Relaxed structures from a DFT study of Cr on Si's site at the Si core of the basal 30° Shockley partial in SiC (P63mc)

They can include metastable forms and reference structures, such as a clean host or a free molecule. Learned potentials proposed many of the starting structures, and made any amorphous part.

The defect in the dipole's cell (C448CrSi447, charge -2, net moment 3.9 μB), relaxed in r2SCAN:
896
Lattice="19.1785 -20.1684 -0.681 18.2296 20.1684 0.7312 0 0 12.3107" pbc="T T T"
Si 11.867 0.266 0.044
C 24.374 -2.805 0.143
Si 20.809 -2.201 0.123
C 15.393 -0.33 0.084
C 17.272 -17.956 0.198
Si 20.836 -17.332 0.198
C 20.891 -5.354 0.233
Si 19.102 -4.729 0.224
C 19.043 -2.834 0.153
Si 15.489 -2.219 0.191
Si 26.154 -2.163 0.166
C 15.555 -15.434 0.293
C 20.89 -15.441 0.253
Si 19.116 -14.811 0.266
C 19.144 -12.913 0.297
C 24.504 -12.926 0.317
Si 15.587 -12.291 0.331
Si 20.928 -12.291 0.295
C 15.593 -10.404 0.327
C 20.932 -10.398 0.302
Si 17.369 -9.773 0.303
Si 22.714 -9.763 0.32
C 17.36 -7.879 0.282
C 22.703 -7.862 0.309
Si 15.581 -7.262 0.297
Si 20.917 -7.244 0.277
C 15.56 -5.376 0.269
C 26.261 -5.322 0.327
Si 13.78 -4.756 0.31
Si 24.459 -4.697 0.257
C 13.74 -2.863 0.274
Si 10.249 -2.317 0.335
C 13.808 -12.903 0.37
C 10.257 -10.393 0.429
C 26.288 -10.401 0.38
Si 12.037 -9.777 0.378
Si 28.071 -9.761 0.449
C 12.032 -7.894 0.356
Si 10.253 -7.287 0.417
Si 26.278 -7.216 0.376
C 10.249 -5.415 0.42
C 28.064 -7.851 0.475
Si 8.479 -4.785 0.495
Si 29.894 -4.693 0.527
C 8.487 -2.907 0.533
C 29.961 -2.841 0.536
C 31.677 -5.357 0.6
Si 4.999 -2.22 0.649
Si 8.665 0.251 0.589
C 3.223 -2.846 0.666
Si 31.73 -2.198 0.71
C 5.076 -0.328 0.746
Si 3.326 0.315 0.776
Si 35.423 0.321 0.845
C 31.883 -0.302 0.854
C 3.428 2.203 0.873
Si 7.05 2.789 0.935
Si 30.137 0.319 0.955
C 8.849 2.116 0.985
C 30.205 2.24 1.036
Si 33.74 2.843 0.971
C 7.092 4.687 0.996
Si 5.304 5.338 0.966
Si 7.113 7.863 1.041
Si 10.697 5.299 1.121
Si 32.02 5.371 1.077
C 10.691 7.214 1.125
Si 28.483 2.958 1.152
C 28.49 4.821 1.169
Si 26.713 5.413 1.244
C 26.709 7.294 1.234
Si 12.472 7.857 1.206
Si 28.49 7.9 1.176
C 12.464 9.756 1.215
Si 24.927 10.397 1.228
C 24.929 12.279 1.223
Si 12.472 12.928 1.249
C 24.996 2.251 1.317
Si 12.522 2.788 1.35
C 12.498 4.685 1.256
C 23.181 4.751 1.322
Si 16.077 5.35 1.326
Si 21.405 5.37 1.342
C 16.053 7.246 1.283
C 21.384 7.263 1.309
Si 17.828 7.876 1.304
Si 23.155 7.894 1.285
C 17.819 9.764 1.292
C 23.15 9.774 1.266
Si 14.249 10.392 1.261
Si 19.597 10.399 1.292
C 14.255 12.289 1.282
C 19.605 12.291 1.299
Si 17.828 12.916 1.308
Si 23.159 12.908 1.269
C 17.856 14.804 1.341
C 23.175 14.79 1.3
Si 16.082 15.44 1.342
Si 21.411 15.431 1.337
Si 25.076 0.347 1.432
C 14.34 2.19 1.418
C 19.704 2.215 1.425
Si 17.917 2.837 1.423
Si 23.225 2.861 1.37
C 17.865 4.726 1.356
C 16.14 17.333 1.406
Si 17.925 17.965 1.42
C 23.337 -0.298 1.519
Si 19.805 0.319 1.53
C 18.007 19.859 1.499
C 18.056 -0.322 1.571
Si 14.451 0.299 1.597
C 19.934 -17.959 1.723
Si 18.168 -17.33 1.745
C 16.389 -2.846 1.729
C 21.714 -2.823 1.686
C 27.018 -2.773 1.71
Si 18.146 -2.21 1.682
Si 23.487 -2.186 1.67
C 12.662 -0.351 1.692
C 18.218 -15.439 1.799
Si 16.448 -14.808 1.831
Si 21.794 -14.817 1.801
C 21.821 -12.916 1.833
Si 18.254 -12.292 1.84
C 18.26 -10.402 1.841
Si 20.039 -9.769 1.837
C 14.693 -7.881 1.846
C 20.028 -7.872 1.819
Si 18.246 -7.253 1.813
C 18.222 -5.365 1.776
C 23.574 -5.335 1.806
Si 16.439 -4.74 1.79
Si 21.777 -4.718 1.766
Si 12.827 -2.233 1.805
C 16.474 -12.913 1.861
Si 12.926 -12.278 1.919
Si 23.608 -12.294 1.853
C 12.928 -10.398 1.909
C 23.609 -10.396 1.866
Si 14.703 -9.773 1.869
Si 25.393 -9.758 1.909
C 25.383 -7.849 1.911
Si 12.913 -7.268 1.883
Si 23.595 -7.229 1.852
C 12.893 -5.38 1.866
Si 11.113 -4.758 1.942
Si 27.149 -4.641 1.866
C 11.067 -2.832 1.949
Si 9.365 -9.777 1.976
C 9.362 -7.9 1.962
Si 7.589 -7.277 2.022
Si 28.961 -7.199 2.034
C 7.598 -5.402 2.044
C 28.964 -5.284 2.049
Si 5.838 -4.75 2.104
Si 7.665 -2.257 2.115
Si 32.583 -4.716 2.164
C 5.877 -2.857 2.162
C 32.644 -2.824 2.242
Si 2.35 -2.207 2.216
Cr 28.973 -2.226 2.204
C 7.827 -0.367 2.192
Si 34.434 -2.201 2.272
C 2.423 -0.314 2.293
Si 0.669 0.321 2.319
Si 6.025 0.29 2.274
C 34.529 -0.305 2.374
Si 32.766 0.328 2.417
Si 27.657 0.528 2.367
C 6.127 2.176 2.442
Si 4.344 2.821 2.429
C 29.309 -0.238 2.526
C 32.849 2.221 2.506
C 4.397 4.714 2.489
Si 9.78 2.729 2.615
Si 31.094 2.859 2.577
C 9.792 4.648 2.625
C 31.128 4.752 2.622
Si 8 5.312 2.559
C 8.01 7.224 2.586
C 27.616 2.365 2.715
Si 29.372 5.413 2.7
C 29.378 7.294 2.708
Si 9.793 7.854 2.653
C 9.787 9.758 2.677
Si 11.567 10.401 2.744
Si 25.855 2.912 2.827
C 25.826 4.789 2.801
Si 13.394 5.331 2.798
Si 24.056 5.393 2.845
C 13.376 7.232 2.76
C 18.721 7.254 2.85
C 24.043 7.28 2.822
Si 15.154 7.867 2.81
Si 20.494 7.883 2.846
Si 25.819 7.899 2.779
C 15.145 9.759 2.806
C 20.487 9.769 2.829
C 25.816 9.775 2.76
Si 16.926 10.395 2.829
Si 22.263 10.401 2.81
C 11.566 12.307 2.772
C 16.934 12.29 2.842
C 22.269 12.289 2.811
Si 15.153 12.919 2.831
Si 20.496 12.915 2.839
C 11.607 2.137 2.891
C 22.354 2.229 2.928
Si 15.238 2.825 2.946
Si 20.577 2.846 2.95
C 15.191 4.714 2.865
C 20.527 4.735 2.892
Si 18.746 5.36 2.888
C 15.183 14.807 2.865
C 20.519 14.8 2.87
Si 18.751 15.437 2.889
C 18.8 17.329 2.948
C 26.043 -0.247 2.983
Si 22.446 0.332 3.041
C 17.036 2.206 2.972
C 15.402 -0.334 3.128
C 20.695 -0.311 3.088
Si 17.148 0.311 3.085
C 19.043 -2.834 3.235
Si 20.808 -2.2 3.207
Si 26.213 -2.125 3.224
C 17.274 -17.955 3.276
Si 20.837 -17.333 3.273
C 20.89 -15.441 3.33
Si 19.116 -14.811 3.343
C 15.56 -5.376 3.344
C 20.89 -5.354 3.314
Si 19.101 -4.729 3.303
Si 24.473 -4.687 3.343
C 13.741 -2.867 3.331
C 24.417 -2.787 3.254
Si 15.489 -2.222 3.256
Si 11.79 0.257 3.292
C 15.556 -15.432 3.371
C 13.809 -12.902 3.448
C 19.144 -12.913 3.374
C 24.502 -12.922 3.394
Si 15.588 -12.29 3.407
Si 20.928 -12.291 3.373
C 15.593 -10.404 3.402
C 20.932 -10.398 3.379
Si 17.369 -9.773 3.38
Si 22.714 -9.763 3.398
C 12.033 -7.894 3.433
C 17.36 -7.88 3.358
C 22.702 -7.862 3.388
Si 15.582 -7.262 3.374
Si 20.916 -7.244 3.356
C 26.273 -5.301 3.419
Si 13.781 -4.758 3.382
C 10.257 -10.391 3.507
C 26.288 -10.401 3.458
Si 12.037 -9.777 3.454
Si 28.071 -9.76 3.524
C 28.064 -7.849 3.55
Si 10.252 -7.288 3.485
Si 26.281 -7.205 3.459
C 10.247 -5.417 3.491
Si 8.476 -4.791 3.583
Si 29.915 -4.66 3.638
C 8.474 -2.918 3.644
Si 10.228 -2.315 3.595
C 31.683 -5.351 3.678
C 3.223 -2.845 3.737
Si 5 -2.22 3.718
C 30.056 -2.8 3.812
Si 31.783 -2.178 3.812
C 5.084 -0.327 3.789
Si 3.33 0.314 3.834
Si 8.592 0.265 3.837
Si 35.428 0.323 3.923
C 3.43 2.203 3.948
C 31.888 -0.282 3.961
Si 30.128 0.371 4.035
Si 7.035 2.805 4.021
Si 33.742 2.845 4.048
Si 5.301 5.343 4.044
C 8.813 2.14 4.082
C 30.218 2.261 4.134
C 7.084 4.697 4.075
Si 7.112 7.863 4.119
C 10.218 -0.506 4.157
Si 28.48 2.923 4.235
Si 10.698 5.3 4.195
Si 32.021 5.373 4.155
C 10.692 7.214 4.2
C 12.503 4.69 4.328
C 28.487 4.803 4.251
Si 26.715 5.411 4.321
C 26.71 7.293 4.312
Si 12.473 7.857 4.282
Si 28.489 7.903 4.254
C 12.465 9.757 4.292
C 23.15 9.775 4.343
Si 14.249 10.393 4.338
Si 24.928 10.398 4.305
C 24.93 12.28 4.299
Si 12.473 12.932 4.325
Si 23.159 12.908 4.345
C 24.997 2.26 4.392
Si 12.535 2.798 4.421
Si 23.226 2.863 4.445
C 17.864 4.725 4.435
C 23.181 4.753 4.399
Si 16.075 5.349 4.404
Si 21.406 5.371 4.419
C 16.052 7.245 4.361
C 21.384 7.264 4.387
Si 17.828 7.876 4.382
Si 23.155 7.894 4.362
C 17.819 9.764 4.37
Si 19.597 10.398 4.37
C 14.255 12.291 4.36
C 19.605 12.291 4.377
Si 17.829 12.916 4.387
C 17.857 14.804 4.419
C 23.176 14.791 4.373
Si 16.084 15.441 4.42
Si 21.411 15.432 4.412
Si 25.115 0.365 4.492
C 14.356 2.192 4.49
C 19.701 2.215 4.504
Si 17.914 2.835 4.502
C 16.143 17.334 4.485
Si 17.927 17.965 4.498
C 23.358 -0.288 4.583
Si 19.795 0.319 4.61
C 18.01 19.859 4.578
C 12.846 -0.367 4.748
C 18.038 -0.32 4.651
Si 14.535 0.298 4.659
C 19.937 -17.96 4.801
Si 18.17 -17.33 4.823
Si 21.78 -4.716 4.844
C 16.378 -2.843 4.808
C 21.722 -2.82 4.765
Si 18.139 -2.209 4.76
Si 23.496 -2.174 4.752
C 18.218 -15.439 4.878
Si 16.449 -14.808 4.91
Si 21.791 -14.812 4.879
C 16.473 -12.912 4.939
C 21.82 -12.913 4.911
Si 18.254 -12.292 4.918
Si 23.608 -12.293 4.931
C 18.259 -10.402 4.918
C 23.61 -10.396 4.944
Si 14.708 -9.779 4.946
Si 20.038 -9.769 4.915
C 14.704 -7.894 4.923
C 20.027 -7.872 4.897
Si 18.244 -7.253 4.891
Si 23.596 -7.229 4.929
C 12.926 -5.419 4.943
C 18.218 -5.364 4.854
C 23.576 -5.335 4.883
Si 16.434 -4.738 4.868
C 27.215 -2.725 4.858
Si 12.872 -2.26 4.879
Si 12.927 -12.277 4.997
C 12.929 -10.397 4.987
Si 25.394 -9.757 4.987
C 9.365 -7.892 5.04
C 25.385 -7.847 4.989
Si 12.929 -7.287 4.96
Si 11.152 -4.838 5.016
Si 27.194 -4.65 4.958
C 11.166 -3.009 5.018
Si 9.367 -9.773 5.055
Si 7.588 -7.279 5.101
Si 28.965 -7.214 5.106
C 7.59 -5.407 5.124
C 28.976 -5.316 5.125
Si 5.829 -4.756 5.183
Si 32.592 -4.712 5.241
C 5.845 -2.87 5.241
Si 7.602 -2.249 5.197
Si 29.063 -2.134 5.231
C 32.684 -2.823 5.335
Si 2.357 -2.207 5.294
C 7.615 -0.358 5.292
Si 34.456 -2.198 5.362
C 2.442 -0.314 5.37
Si 0.678 0.32 5.397
Si 5.929 0.306 5.366
C 29.179 -0.25 5.544
C 34.544 -0.303 5.455
Si 32.789 0.336 5.489
C 6.103 2.189 5.522
Si 4.334 2.832 5.509
C 32.857 2.227 5.588
C 4.39 4.722 5.567
Si 8.002 5.312 5.636
Si 9.798 2.743 5.683
Si 31.105 2.871 5.657
C 9.798 4.655 5.701
C 31.132 4.76 5.704
C 8.01 7.224 5.663
Si 9.793 7.853 5.73
C 27.593 2.373 5.787
Si 29.375 5.418 5.77
C 13.375 7.231 5.838
C 29.379 7.297 5.783
C 9.788 9.759 5.754
C 25.817 9.777 5.837
Si 11.569 10.399 5.821
C 11.57 12.304 5.848
C 10.244 -0.515 5.896
Si 25.84 2.924 5.901
C 15.189 4.713 5.946
C 25.822 4.796 5.88
Si 13.392 5.328 5.878
Si 24.053 5.397 5.923
C 18.722 7.255 5.927
C 24.043 7.283 5.899
Si 15.153 7.867 5.888
Si 20.495 7.883 5.923
Si 25.82 7.901 5.856
C 15.144 9.759 5.884
C 20.487 9.769 5.907
Si 16.926 10.395 5.906
Si 22.263 10.401 5.887
C 16.934 12.29 5.92
C 22.27 12.29 5.888
Si 15.154 12.918 5.908
Si 20.497 12.915 5.917
C 15.187 14.806 5.944
C 20.521 14.801 5.948
C 25.952 -0.284 6.039
C 11.638 2.155 5.951
C 22.357 2.23 6.005
Si 15.234 2.824 6.027
Si 20.578 2.846 6.027
C 20.528 4.735 5.969
Si 18.746 5.36 5.966
Si 18.753 15.437 5.967
C 18.804 17.331 6.027
Si 22.456 0.334 6.108
Si 27.599 0.552 6.148
C 17.033 2.207 6.053
C 15.393 -0.33 6.239
C 20.703 -0.311 6.161
Si 11.867 0.266 6.199
Si 17.143 0.312 6.182
C 19.044 -2.834 6.31
C 24.432 -2.799 6.323
Si 15.487 -2.219 6.346
Si 20.811 -2.2 6.282
Si 26.219 -2.137 6.322
C 17.275 -17.955 6.356
Si 20.836 -17.332 6.354
C 20.89 -15.441 6.408
Si 19.116 -14.811 6.421
C 17.359 -7.88 6.437
Si 20.916 -7.245 6.433
C 15.559 -5.376 6.424
C 20.891 -5.354 6.39
Si 19.101 -4.729 6.379
Si 24.473 -4.694 6.419
C 13.739 -2.863 6.429
C 15.556 -15.432 6.451
C 13.808 -12.901 6.527
C 19.144 -12.913 6.452
C 24.504 -12.926 6.472
Si 15.588 -12.29 6.487
Si 20.928 -12.291 6.451
C 15.593 -10.403 6.483
C 20.932 -10.398 6.457
C 26.288 -10.402 6.535
Si 12.037 -9.777 6.534
Si 17.369 -9.773 6.458
Si 22.714 -9.763 6.475
C 12.032 -7.893 6.512
C 22.702 -7.862 6.465
Si 15.581 -7.262 6.452
Si 26.284 -7.206 6.536
C 26.28 -5.295 6.496
Si 13.78 -4.756 6.465
Si 10.249 -2.317 6.49
C 10.257 -10.392 6.585
Si 28.071 -9.763 6.602
C 28.066 -7.853 6.626
Si 10.253 -7.287 6.573
C 10.249 -5.415 6.576
Si 8.479 -4.785 6.65
Si 29.896 -4.688 6.697
C 8.487 -2.907 6.688
Si 8.665 0.25 6.744
C 31.676 -5.345 6.753
C 3.223 -2.846 6.822
C 29.949 -2.795 6.784
Si 4.999 -2.22 6.805
Si 31.767 -2.19 6.859
C 5.076 -0.327 6.902
Si 3.327 0.315 6.932
C 31.89 -0.293 7.009
Si 35.429 0.324 7.004
C 3.428 2.203 7.029
Si 30.151 0.347 7.085
C 8.848 2.116 7.141
Si 7.05 2.788 7.09
Si 33.744 2.846 7.129
Si 5.304 5.338 7.121
C 30.208 2.247 7.196
C 7.092 4.687 7.151
Si 32.021 5.375 7.236
Si 7.113 7.863 7.196
Si 28.484 2.968 7.306
C 28.492 4.827 7.325
Si 10.697 5.299 7.276
C 10.691 7.214 7.279
Si 28.49 7.901 7.332
C 12.498 4.685 7.412
Si 26.712 5.416 7.399
C 16.053 7.246 7.438
C 26.709 7.296 7.39
Si 12.472 7.856 7.36
Si 23.155 7.894 7.44
C 12.465 9.756 7.37
C 17.819 9.765 7.448
C 23.15 9.775 7.422
Si 14.248 10.393 7.416
Si 19.597 10.399 7.448
Si 24.927 10.397 7.384
C 14.254 12.292 7.437
C 24.929 12.279 7.378
Si 12.472 12.931 7.402
Si 23.159 12.908 7.425
C 24.997 2.251 7.471
Si 12.522 2.788 7.505
Si 23.224 2.862 7.525
C 17.865 4.726 7.512
C 23.182 4.752 7.477
Si 16.077 5.35 7.481
Si 21.405 5.371 7.497
C 21.384 7.263 7.465
Si 17.828 7.876 7.459
C 19.605 12.291 7.455
Si 17.829 12.916 7.464
C 17.858 14.803 7.497
C 23.176 14.79 7.456
Si 16.086 15.441 7.499
Si 21.411 15.431 7.493
Si 25.077 0.348 7.587
C 14.339 2.19 7.574
C 19.703 2.216 7.58
Si 17.917 2.837 7.579
C 16.152 17.334 7.571
Si 17.932 17.965 7.581
C 18.055 -0.321 7.725
C 23.34 -0.298 7.673
Si 19.804 0.32 7.684
C 18.011 19.86 7.657
C 21.724 -2.823 7.839
Si 18.143 -2.21 7.836
Si 23.501 -2.183 7.83
C 12.662 -0.351 7.847
Si 14.45 0.299 7.752
C 19.935 -17.958 7.88
Si 18.17 -17.329 7.902
C 18.22 -5.366 7.93
Si 16.438 -4.74 7.945
Si 21.779 -4.718 7.92
C 16.388 -2.847 7.884
C 18.219 -15.438 7.956
Si 16.449 -14.808 7.988
Si 21.794 -14.817 7.956
C 16.474 -12.912 8.017
C 21.822 -12.916 7.988
Si 18.254 -12.292 7.995
Si 23.608 -12.294 8.008
C 18.26 -10.402 7.996
C 23.61 -10.397 8.021
Si 14.703 -9.773 8.024
Si 20.038 -9.769 7.992
C 14.693 -7.881 8.001
C 20.027 -7.873 7.974
Si 12.912 -7.268 8.038
Si 18.246 -7.254 7.968
Si 23.595 -7.23 8.006
C 12.893 -5.38 8.021
C 23.576 -5.335 7.96
Si 27.19 -4.651 8.044
C 27.204 -2.72 7.951
Si 12.826 -2.234 7.961
Si 12.926 -12.278 8.076
C 12.927 -10.398 8.065
Si 9.365 -9.777 8.132
Si 25.393 -9.759 8.063
C 9.362 -7.9 8.117
C 25.385 -7.848 8.064
Si 11.112 -4.758 8.098
C 11.066 -2.832 8.104
Si 7.59 -7.277 8.177
Si 28.963 -7.219 8.184
C 7.598 -5.402 8.2
C 28.974 -5.317 8.201
Si 5.839 -4.75 8.26
Si 32.581 -4.717 8.32
C 5.878 -2.857 8.318
Si 7.665 -2.257 8.27
Si 29.056 -2.156 8.307
C 7.827 -0.367 8.348
C 32.64 -2.823 8.399
Si 2.352 -2.207 8.373
Si 34.437 -2.2 8.433
C 2.424 -0.314 8.45
Si 6.025 0.29 8.43
C 34.527 -0.305 8.531
Si 0.671 0.321 8.476
Si 27.635 0.547 8.509
C 29.274 -0.289 8.626
Si 32.766 0.329 8.573
C 6.127 2.176 8.597
Si 4.344 2.821 8.585
C 4.397 4.714 8.644
C 32.849 2.22 8.664
Si 31.095 2.859 8.736
Si 8 5.311 8.714
C 8.01 7.223 8.741
Si 9.78 2.729 8.77
C 9.792 4.648 8.78
C 31.128 4.751 8.78
Si 9.793 7.853 8.808
C 9.788 9.757 8.831
C 27.619 2.368 8.868
Si 29.372 5.413 8.858
C 13.376 7.232 8.915
C 29.378 7.294 8.864
Si 25.82 7.9 8.935
C 25.816 9.775 8.915
Si 11.569 10.397 8.899
C 11.569 12.303 8.926
C 11.607 2.137 9.047
Si 25.852 2.913 8.983
C 15.191 4.714 9.02
C 20.526 4.735 9.047
C 25.827 4.789 8.956
Si 13.394 5.331 8.953
Si 18.746 5.36 9.044
Si 24.056 5.394 9.001
C 18.721 7.254 9.005
C 24.044 7.28 8.977
Si 15.154 7.868 8.965
Si 20.494 7.883 9.001
C 15.145 9.76 8.961
C 20.487 9.769 8.985
Si 16.925 10.396 8.984
Si 22.263 10.401 8.965
C 16.933 12.291 8.998
C 22.269 12.289 8.966
Si 15.152 12.919 8.987
Si 20.496 12.915 8.994
C 15.181 14.809 9.021
C 20.52 14.8 9.026
Si 18.752 15.436 9.046
C 26.048 -0.25 9.14
C 17.036 2.206 9.127
C 22.354 2.229 9.082
Si 15.238 2.825 9.101
Si 20.576 2.846 9.105
C 18.805 17.329 9.107
C 20.694 -0.311 9.24
Si 17.147 0.311 9.24
Si 22.444 0.333 9.194
C 15.401 -0.334 9.283
C 17.273 -17.956 9.432
Si 20.838 -17.333 9.429
C 19.04 -2.835 9.386
C 24.436 -2.789 9.399
Si 15.488 -2.222 9.411
Si 20.804 -2.2 9.356
Si 26.232 -2.124 9.42
Si 11.79 0.256 9.448
C 15.555 -15.434 9.527
C 20.891 -15.442 9.486
Si 19.116 -14.811 9.499
C 19.144 -12.914 9.53
C 24.502 -12.924 9.55
Si 20.928 -12.292 9.528
C 20.931 -10.399 9.534
Si 17.369 -9.774 9.535
C 17.36 -7.88 9.513
C 22.701 -7.865 9.54
Si 15.581 -7.262 9.53
Si 20.915 -7.246 9.51
C 15.56 -5.377 9.499
C 20.889 -5.356 9.466
Si 13.781 -4.758 9.538
Si 19.1 -4.73 9.456
Si 24.474 -4.691 9.496
C 13.74 -2.868 9.486
C 13.809 -12.904 9.604
Si 15.588 -12.291 9.563
C 15.593 -10.404 9.557
C 26.287 -10.405 9.612
Si 12.037 -9.777 9.61
Si 22.713 -9.765 9.552
C 12.032 -7.894 9.589
Si 10.252 -7.288 9.641
Si 26.281 -7.211 9.613
C 10.247 -5.417 9.646
C 26.275 -5.303 9.571
C 10.257 -10.391 9.663
Si 28.069 -9.766 9.679
C 28.063 -7.858 9.702
Si 8.476 -4.791 9.739
C 31.671 -5.349 9.833
Si 29.888 -4.694 9.78
C 8.475 -2.918 9.799
C 29.928 -2.802 9.846
Si 10.228 -2.315 9.751
C 3.225 -2.845 9.894
Si 5.001 -2.22 9.874
Si 31.744 -2.19 9.946
C 5.085 -0.326 9.945
Si 3.331 0.314 9.99
Si 8.593 0.265 9.993
C 31.862 -0.295 10.102
Si 35.425 0.322 10.08
C 3.431 2.203 10.104
Si 30.101 0.346 10.183
C 8.814 2.14 10.237
Si 7.035 2.804 10.176
Si 33.741 2.843 10.206
C 7.084 4.697 10.23
Si 5.3 5.342 10.199
C 10.218 -0.506 10.312
C 30.206 2.238 10.277
Si 32.021 5.371 10.312
Si 7.112 7.861 10.273
Si 28.475 2.917 10.397
C 28.486 4.798 10.407
Si 10.698 5.3 10.351
C 10.692 7.214 10.356
Si 12.473 7.856 10.438
Si 28.489 7.902 10.41
C 12.465 9.755 10.447
C 24.995 2.259 10.545
C 12.503 4.69 10.483
Si 26.714 5.409 10.478
C 16.052 7.245 10.516
C 21.384 7.264 10.542
C 26.71 7.292 10.467
Si 17.828 7.876 10.537
Si 23.155 7.894 10.518
C 17.819 9.764 10.525
C 23.151 9.775 10.499
Si 14.248 10.393 10.494
Si 19.597 10.399 10.525
Si 24.928 10.398 10.461
C 14.253 12.292 10.515
C 19.605 12.291 10.533
C 24.93 12.28 10.455
Si 12.47 12.929 10.482
Si 17.828 12.916 10.542
Si 23.159 12.908 10.5
C 23.176 14.791 10.529
C 14.356 2.192 10.646
Si 12.536 2.798 10.576
Si 23.225 2.862 10.6
C 17.864 4.725 10.59
C 23.181 4.752 10.554
Si 16.075 5.349 10.559
Si 21.405 5.371 10.574
C 17.856 14.804 10.575
Si 16.082 15.44 10.576
Si 21.412 15.431 10.568
C 16.141 17.333 10.641
C 23.353 -0.29 10.732
Si 25.111 0.364 10.651
C 19.701 2.215 10.659
Si 17.914 2.835 10.657
Si 17.927 17.965 10.655
C 18.008 19.859 10.734
C 18.038 -0.32 10.806
Si 14.535 0.298 10.815
Si 19.795 0.319 10.764
C 21.71 -2.822 10.907
Si 18.138 -2.21 10.914
Si 23.481 -2.179 10.894
C 12.847 -0.367 10.903
C 19.937 -17.96 10.956
Si 18.169 -17.331 10.979
C 18.219 -15.439 11.033
Si 21.791 -14.813 11.035
Si 18.244 -7.254 11.046
C 18.218 -5.364 11.008
C 23.571 -5.341 11.03
Si 16.434 -4.738 11.023
Si 21.777 -4.718 10.994
C 16.378 -2.843 10.963
C 27.176 -2.737 11.027
Si 12.872 -2.26 11.035
Si 16.449 -14.809 11.065
C 16.473 -12.912 11.095
C 21.82 -12.914 11.066
Si 18.254 -12.292 11.073
Si 23.607 -12.295 11.086
C 12.928 -10.397 11.142
C 18.259 -10.402 11.074
C 23.608 -10.398 11.099
Si 14.707 -9.779 11.102
Si 20.038 -9.769 11.07
Si 25.392 -9.761 11.14
C 14.704 -7.894 11.079
C 20.027 -7.872 11.052
C 25.382 -7.855 11.139
Si 12.929 -7.288 11.116
Si 23.594 -7.233 11.081
C 12.926 -5.419 11.098
Si 27.179 -4.661 11.121
Si 12.926 -12.278 11.152
Si 9.366 -9.774 11.21
C 9.365 -7.892 11.196
Si 11.153 -4.838 11.172
C 11.166 -3.009 11.173
Si 7.588 -7.279 11.256
Si 28.96 -7.223 11.261
C 7.59 -5.407 11.28
C 28.964 -5.332 11.274
Si 5.829 -4.756 11.338
Si 32.582 -4.718 11.399
C 5.846 -2.871 11.397
Si 2.357 -2.207 11.45
Si 7.602 -2.25 11.352
Si 29.013 -2.159 11.395
C 7.616 -0.358 11.448
C 32.645 -2.827 11.471
Si 34.434 -2.201 11.506
C 2.441 -0.314 11.525
Si 5.929 0.306 11.521
C 34.53 -0.306 11.604
Si 0.677 0.319 11.552
Si 32.771 0.325 11.644
C 29.165 -0.272 11.689
C 6.103 2.189 11.678
C 32.85 2.219 11.739
Si 4.334 2.832 11.664
C 4.391 4.721 11.723
Si 9.798 2.743 11.838
Si 31.096 2.857 11.811
Si 8.002 5.312 11.791
C 8.01 7.223 11.819
C 27.59 2.357 11.944
C 9.798 4.655 11.857
C 31.129 4.751 11.855
Si 29.374 5.413 11.926
C 29.379 7.294 11.938
Si 9.793 7.852 11.886
C 9.787 9.757 11.91
C 25.822 4.793 12.035
Si 13.392 5.328 12.034
C 13.374 7.23 11.994
Si 15.153 7.867 12.043
Si 25.82 7.9 12.011
C 15.144 9.758 12.039
C 25.817 9.777 11.992
Si 11.569 10.397 11.977
Si 22.263 10.401 12.043
C 11.568 12.301 12.004
C 22.27 12.29 12.043
C 10.244 -0.515 12.051
C 11.638 2.155 12.106
Si 25.84 2.919 12.058
C 15.189 4.713 12.101
C 20.528 4.735 12.125
Si 18.746 5.36 12.121
Si 24.053 5.395 12.078
C 18.722 7.254 12.082
C 24.043 7.282 12.055
Si 20.495 7.883 12.079
C 20.487 9.769 12.062
Si 16.925 10.395 12.062
C 16.933 12.29 12.075
Si 15.152 12.918 12.065
Si 20.497 12.915 12.072
C 15.181 14.806 12.098
C 20.521 14.801 12.103
Si 18.752 15.437 12.123
C 25.936 -0.291 12.195
C 17.034 2.206 12.209
C 22.357 2.229 12.16
Si 15.234 2.824 12.182
Si 20.579 2.845 12.182
C 18.804 17.33 12.182
C 20.702 -0.312 12.314
Si 17.144 0.311 12.338
Si 22.456 0.332 12.263
Si 27.593 0.528 12.318
